Formula  Case  Functional  Remark  Result
α-cristobalite SiO₂(101) with a single-silanol density of 4.9 nm⁻²  band of the Si-O stretch of OH bonded to Si (mixed with the motion of the slab's own bonds; one mode per cell) at the reacting site after the step O-H* + InMe3 → O-InMe2* + CH4, 1.6 nm² per periodic cell  rev-vdW-DF2  the product may have lower forms  average length of the bonds undergoing the stretching vibration 1.642 Å
clean Si(001)-(2×1) surface  band of the Si-Si stretch of SiH3 bonded to Si (one mode per cell) at the reacting site after the step Si2H6(g) → Si2H5* + H* (at neighbouring atoms of two dimers in one row (bare Si and bare Ge)), 2.4 nm² per periodic cell  r2SCAN+rVV10  the product may have lower forms  average length of the bonds undergoing the stretching vibration 2.336 Å; Cartesian force constant of the bonded pair projected onto the bond axis 9.5 eV/Å²; portion of the band attributable to the stated motion 78 %
(0001)-oriented β-Si₃N₄ with 6.0 NH₂ and 6.0 NH surface species per nm²  band of the antisymmetric N-H stretch of NH2 bonded to Hf (one mode per cell) at the reacting site after the step N-HfCl3* + NH3 → N-HfCl2(NH2)* + HCl (earlier: HfCl4 binds at N-H and loses Cl as HCl), 1.5 nm² per periodic cell  GGA-PBEsol  the product may have lower forms  average length of the bonds undergoing the stretching vibration 1.028 Å
AlN(10-10), with one NH2 on each top Al and one H on each top N  band of the N-H stretch of weakly hydrogen-bonded NH bonded to three Al (one mode per cell) at the reacting site after the step N-H* + SiMe3(NMe2) → N-SiMe3* + HNMe2, 0.9 nm² cell  GGA-PBEsol  the product may have lower forms  average length of the bonds undergoing the stretching vibration 1.037 Å